| crystal | system | method | remark | result |
|---|---|---|---|---|
| amorphous SiO2 with 4.1 OH per nm² | reaction O-H* + O-Pd(acac)* → (O)2Pd* + Hacac (later ligand exchange; following O-H* + Pd(acac)2 → O-Pd(acac)* + Hacac; the grafted Pd is bonded to one O and one OH of the surface), 1.45 nm² cell | HSE06-D3(BJ)//r²SCAN+rVV10 | one patch of a glass that a learned potential made | theoretical electronic gap of the thin slab model with its surface states in the TS structure 4.11 eV |
| hydrogen-terminated germanium (110) with one Ge-H bond per top-layer atom | etch step (*Ge)(*GeH)2Ge• + PF5(g) → (*Ge)(*GeH)2GeF + PF4(g) (the dangling bond taking F from PF5), 1.36 nm² supercell | HSE06-D3(BJ)//r²SCAN+rVV10 | its k-points omit Γ, so the gap may be too wide | theoretical HOMO–LUMO gap of the thin slab before the step, including surface states 1.14 eV; energy of the highest occupied state of the initial slab, referenced to vacuum -5.04 eV; vacuum-aligned LUMO level of the starting slab -3.90 eV; theoretical thin-slab bandgap (transition state, surface states included) 1.68 eV; theoretical post-step slab gap (thin slab, incl. surface states, free of gaseous products) 2.48 eV; position of the slab's highest occupied electronic level after the step and loss of any gaseous product (vacuum level set to zero) -5.36 eV |
| β-Si3N4(0001) at surface densities of 6.0 Cl nm⁻² and 6.0 NH nm⁻² | etch step (*N)2(*NH)SiCl + H2O(g) → (*N)2SiCl(OH)···*NH2 (H2O adding across the Si-N back bond (to *NH)), 1.50 nm² supercell | r²SCAN+rVV10 | one edge is a state of the slab's back | theoretical HOMO–LUMO gap of the thin slab before the step, including surface states 4.57 eV; theoretical thin-slab bandgap (transition state, surface states included) 4.59 eV |
| Si(100)-(2×1) with one Si–OH and one Si–H on every dimer (same-side OH ordering along the row) | reaction O-H* + O-Zr(C5H5)(NMe2)2* → (O)2Zr(C5H5)(NMe2)* + HNMe2 (later ligand exchange; following O-H* + ZrCp(NMe2)3 → O-Zr(C5H5)(NMe2)2* + HNMe2; the grafted Zr is bonded to one O of the surface), 1.18 nm² surface cell | HSE06-D3(BJ)//r²SCAN+rVV10 | its k-points omit Γ, so the gap may be too wide | theoretical HOMO–LUMO gap of the thin slab before reaction (including surface states) 1.98 eV; energy of the slab's highest occupied state with respect to vacuum prior to reaction -4.70 eV; E_LUMO − E_vac of the slab before reaction -2.72 eV; theoretical electronic gap of the thin slab model with its surface states in the TS structure 1.92 eV |